Calculated properties

| crystal | system | method | remark | initial-state part of the O 1s shift (relative to O bonded to 2 O in gaseous O3) [eV] |
|---|---|---|---|---|
| clean In0.5Ga0.5As(110) slab | O atom (in O2; bonded to O, and to Ga of the surface) of reacted O3 (split into O2 (on As and Ga) and O (on As and Ga)), surface concentration Γ = 0.69 nm⁻² | r2SCAN ΔSCF on r2SCAN+rVV10 geometries | not checked against measurements; the alloy is an ordered stand-in; other products may be lower | -6.84 |